Simulation summary

PBEsol gives Mg3ZnSi2O8 (space group P-3m1) a C33 of 344.8 GPa, a C44 of 70.28 GPa, a Voigt-Reuss-Hill Poisson ratio ν_VRH of 0.323, a polycrystalline longitudinal sound velocity of 7.281 km/s, a v_t (polycrystal) of 3.720 km/s and a Debye temperature from elastic constants of 567.5 K.
PBEsol gives Ti3TaGa2N2 (space group P3m1) a C33 of 311.5 GPa, a C44 of 133.9 GPa, a Voigt-Reuss-Hill Poisson ratio ν_VRH of 0.243, a polycrystalline longitudinal sound velocity of 6.515 km/s, a v_t (polycrystal) of 3.797 km/s and a Debye temperature from elastic constants of 534.8 K.
PBEsol predicts that Sc2NbB6 (space group P6/mmm) has a C33 of 431.3 GPa, a C44 of 251.4 GPa, a Voigt-Reuss-Hill Poisson ratio ν_VRH of 0.118, a polycrystalline longitudinal sound velocity of 10.74 km/s, a v_t (polycrystal) of 7.068 km/s and a Debye temperature from elastic constants of 1091 K.
PBEsol gives HfZrCS (space group R3m) a C33 of 350.2 GPa, a C44 of 154.6 GPa, a Voigt-Reuss-Hill Poisson ratio ν_VRH of 0.211, a polycrystalline longitudinal sound velocity of 6.398 km/s, a v_t (polycrystal) of 3.873 km/s and a Debye temperature from elastic constants of 519.8 K.
PBEsol gives ScRh3B2 (space group P6/mmm) a C33 of 335.3 GPa, a C44 of 117.7 GPa, a directionally averaged bare plasma frequency of 4.621 eV, an intraband plasma energy for polarisation parallel to the basal plane of 2.993 eV, an ω_p ∥ c of 6.793 eV and a direction-averaged ρλ of 12.28 10⁻¹⁶ Ω m².
PBEsol gives HfZrC2 (space group P4/mmm) a C33 of 524.9 GPa, a C44 of 164.2 GPa, a Voigt-Reuss-Hill Poisson ratio ν_VRH of 0.205, a polycrystalline longitudinal sound velocity of 7.049 km/s, a v_t (polycrystal) of 4.293 km/s and a Debye temperature from elastic constants of 608.7 K.
PBEsol predicts that La4Zn3Ga (space group R-3m) has a C33 of 105.1 GPa, a C44 of 23.35 GPa, a Voigt-Reuss-Hill Poisson ratio ν_VRH of 0.285, a polycrystalline longitudinal sound velocity of 3.646 km/s, a v_t (polycrystal) of 2.000 km/s and a Debye temperature from elastic constants of 226.5 K.
HSE12s gives Ni2CuIn (space group P4/mmm) a C33 of 176.8 GPa, a C44 of 95.97 GPa, a Voigt-Reuss-Hill Poisson ratio ν_VRH of 0.319, a polycrystalline longitudinal sound velocity of 4.817 km/s, a v_t (polycrystal) of 2.482 km/s and a Debye temperature from elastic constants of 351.5 K.
PBEsol predicts that Sc2SeP (space group P6_3/mmc) has a C33 of 184.1 GPa, a C44 of 83.84 GPa, a Voigt-Reuss-Hill Poisson ratio ν_VRH of 0.222, a polycrystalline longitudinal sound velocity of 6.532 km/s, a v_t (polycrystal) of 3.907 km/s and a Debye temperature from elastic constants of 482.7 K.
rVV10 gives HfTi2S3Se3 (space group P3m1) a C33 of 42.80 GPa, a C44 of 11.48 GPa and a Voigt-Reuss-Hill Poisson ratio ν_VRH of 0.245.
PBE0-1/3 gives KLi4NBr2 (space group R-3m) a C33 of 67.94 GPa, a C44 of 22.53 GPa, a Voigt-Reuss-Hill Poisson ratio ν_VRH of 0.267, a polycrystalline longitudinal sound velocity of 4.431 km/s, a v_t (polycrystal) of 2.499 km/s and a Debye temperature from elastic constants of 315.4 K.
PBEsol predicts that Nb2W2CN (space group I-4m2) has a C33 of 455.5 GPa, a C44 of 145.2 GPa, a directionally averaged bare plasma frequency of 4.624 eV, an intraband plasma energy for polarisation parallel to the basal plane of 4.816 eV, an ω_p ∥ c of 4.214 eV and a direction-averaged ρλ of 11.85 10⁻¹⁶ Ω m².